Simulation summary

HSE06+D3(BJ) predicts that a two-dimensional (2D) nanosheet of Ga6TeSe5 (remark: doubtful) has an ionization energy of 5.95 eV.

PBEsol predicts that substitutional Si on the Ga site (Si(Ga)) in Cu2GaAlO4 in P-3m1 (1 in every 4 substituted) has a substitution energy of -0.48 eV.

PBE predicts that rhombohedral BiAlO3 in R3c has a lattice constant a of 5.427 Å, a lattice constant c of 13.48 Å, a density of 8.228 g/cm³, a mean distance to the nearest neighbour of 1.985 Å and a shortest distance between two atoms of 1.897 Å. Measurements on it find a = 5.375, c = 13.393 Å (trigonal) and a density of 8.201 g/cm³ (perovskite, from unit-cell volume).

r2SCAN gives a two-dimensional (2D) nanosheet of GeCr2SiTe6 in R3 (number of layers: 2) a largest spin moment on one atom of 3.001 μB.

LDA gives a sheet of AlGaCl6 in C2 (2 layers) an electron affinity of 4.40 eV.

PBEsol gives D022 NbAl3 in I4/mmm a formation energy of -0.43 eV per atom.

PBE predicts that substitutional Al on the Ge site (Al(Ge)) in ordered Ge1.5Si1.5N4 in P-6 (1 in every 6 substituted) has a substitution energy of -1.34 eV.

BLYP predicts that the (11-20) surface of ScAlN2 in R3m (11.5 Å film) has an ionization energy of 3.88 eV.

PBE gives La3TiAl2O9 in P-3m1 a formation energy of -3.24 eV per atom.

PBE gives substitutional C on the N site (C(N)) in Hf2NP in R-3m (dopant: C, 25%) a density of states within about 0.4 eV of the Fermi level of 0.258 states/eV per atom.

rVV10 gives a sheet of GeSb2S2Te2 in R3m (2 layers) (remark: doubtful) a work function of 6.36 eV.

SevenNet-l3i5 (machine-learned potential) predicts that a (11-20)-oriented surface of hexagonal NbB2 (7.7-Å-thick slab) has a surface energy of 2.00 J/m².